DFT results

lutetium-doped HfO2 in the polar Pca2_1 phase, Lu on 6.25% of cation sites with compensating V_O on 1.56% of O sites, (001) film with ε_xx = ε_yy = 0% in the film plane, one quasirandom Hf30Lu2O63 supercell, monodomain, index 1 for the long axis, index 3 for the polarization direction relative to fluorite / r²SCAN+rVV10 (remark: not checked against measurements) / stiffness coefficient C44: 92 GPa / stiffness coefficient C55: 89 GPa / stiffness coefficient C66: 127 GPa
polar o-ZrO2 co-doped on the cation sublattice with In (12.5%) and Ta (12.5%), fully relaxed, one Zr24In4Ta4O64 special quasirandom structure (SQS), single-domain, x_1 along the long axis and x_3 along P, with P referenced to fluorite / DFT-HSE06 (remark: not checked against measurements) / stiffness coefficient C44: 84 GPa / stiffness coefficient C55: 68 GPa / stiffness coefficient C66: 110 GPa
polar Pca2₁ phase of Hf0.5Zr0.5O2 with 12.5 cat.% Ti, (111) film with ε_xx = ε_yy = 0% in the film plane, one quasirandom Hf14Zr14Ti4O64 supercell, monodomain, index 1 for the long axis, index 3 for the polarization direction relative to fluorite / DFT (LDA) (remark: not checked against measurements) / stiffness coefficient C44: 86 GPa / stiffness coefficient C55: 89 GPa / stiffness coefficient C66: 132 GPa
polar orthorhombic (Pca21) HfO2 with La on 6.25% of the cation sites, Si on 3.12% of the cation sites and compensating vacancies on 1.56% of the O sites, stress-free, one quasi-random Hf29La2SiO63 cell, single domain, axis 1 the long one and 3 along the polarization as counted from fluorite / DFT (LDA) (remark: not checked against measurements; a more distorted form of the stress-free polar phase is lower) / stiffness coefficient C44: 82 GPa / stiffness coefficient C55: 78 GPa / stiffness coefficient C66: 114 GPa
polar Pca2₁ phase of ZrO2 with 12.5 cat.% Ti, (111) film with ε_xx = ε_yy = -2% in the film plane, one quasirandom Zr28Ti4O64 supercell, monodomain, index 1 for the long axis, index 3 for the polarization direction relative to fluorite / r²SCAN+rVV10 (remark: not checked against measurements) / stiffness coefficient C44: 85 GPa / stiffness coefficient C55: 93 GPa / stiffness coefficient C66: 130 GPa
barium-doped ZrO2 in the polar Pca2_1 phase, Ba on 3.12% of cation sites with compensating V_O on 1.56% of O sites, (111) film with ε_xx = ε_yy = +2% in the film plane, one quasirandom Zr31BaO63 supercell, monodomain, index 1 for the long axis, index 3 for the polarization direction relative to fluorite / DFT-r2SCAN (remark: not checked against measurements) / stiffness coefficient C44: 74 GPa / stiffness coefficient C55: 54 GPa / stiffness coefficient C66: 88 GPa
polar Pca2₁ phase of ZrO2 doped with N on 3.12% of anion sites and compensated by vacancies on 1.56% of O sites, unstressed Zr32O61N2 supercell, single-domain, long axis labelled 1, positive 3 along the polarization relative to the fluorite parent phase / DFT-r2SCAN (remark: not checked against measurements) / stiffness coefficient C44: 81 GPa / stiffness coefficient C55: 79 GPa / stiffness coefficient C66: 112 GPa
yttrium-doped HfO2 in the polar Pca2_1 phase, Y on 12.5% of cation sites with compensating V_O on 3.12% of O sites, (111) film with ε_xx = ε_yy = 0% in the film plane, one quasirandom Hf28Y4O62 supercell, monodomain, index 1 for the long axis, index 3 for the polarization direction relative to fluorite / r²SCAN+rVV10 (remark: not checked against measurements) / stiffness coefficient C44: 79 GPa / stiffness coefficient C55: 60 GPa / stiffness coefficient C66: 106 GPa